Calculated properties

Sc5Mn4Cu [P4/mmm] was studied in SevenNet-0 (machine-learned potential) (remark: without LO-TO splitting), where its highest zone-center phonon frequency equals 199 cm-1.
Au5Zn3 [P4/mmm] was studied in PBEsol, where its density of states within about 0.2 eV of the Fermi level equals 0.240 states/eV per atom.
Within PBEsol, Mg3Pd3P4 [P-43m] (remark: doubtful) is found to have a density of states within about 0.2 eV of the Fermi level of 0.452 states/eV per atom.
Within HSE06, MgAg2GeTe4 [P1] is found to have a formation energy of -0.37 eV/atom.
Nb6MoRu [I4/mmm] (+3.6% shear strain between [110] and [001]) was studied in r2SCAN, where its calculated band gap equals 0.00 eV.
Ti2NbCo3 [Amm2] (at 10 GPa) was studied in optPBE-vdW, where its calculated band gap equals 0.00 eV.
Within LDA, KS (dipotassium disulfide) [P63/mmc] (started as wurtzite) (remark: doubtful: it includes the strain energy of another functional's geometry) is found to have a formation energy of -0.25 eV/atom. In the lab, K2S2 (P-62m) shows a formation enthalpy of -432.2 kJ/mol (298 K).
In2AlN3 [Cm] was studied in MACE-MPA-0 (machine-learned potential), where its volume equals 14.1 Å³/atom.
V5Pt [C2/m] was studied in r2SCAN, where its volume equals 13.4 Å³/atom.
Ni3In2Sn3 [R-3m] was studied in HSE06, where its bulk modulus equals 81 GPa.
Within HSE06, Ag4Sn [C2/m] (+2.4% biaxial strain in the (100) plane) is found to have a calculated band gap of 0.00 eV.
YScSe2O6F2 [Pm] (+0.8% biaxial strain in the (010) plane) was studied in HSE06, where its calculated band gap equals 5.27 eV.
SrAl2P2 [P63/mmc] was studied in PBEsol, where its elastic constant C44 equals 41.26 GPa, its Poisson's ratio (Hill average) equals 0.232, its longitudinal speed of sound in a polycrystal equals 6.479 km/s, its transverse speed of sound in a polycrystal equals 3.828 km/s and its elastic Debye temperature equals 448.0 K.
LaInCu2Te4 [P2/m] was studied in r2SCAN, where its formation energy equals -0.68 eV/atom.
Within rev-vdW-DF2, VW3Se8 [Pmm2] (-1.5% biaxial strain in the (010) plane) is found to have a density of states within about 0.4 eV of the Fermi level of 0.362 states/eV per atom, an energy relative to the unstrained cell of 6.384 meV/atom and a mean in-plane stress, positive in tension of -3.414 GPa.
Within MACE-MPA-0 (machine-learned potential), La3Te4 [I-43d] (-2% uniaxial strain along [110]) is found to have an energy relative to the unstrained cell of 2.053 meV/atom and a uniaxial stress, positive in tension of -1.038 GPa.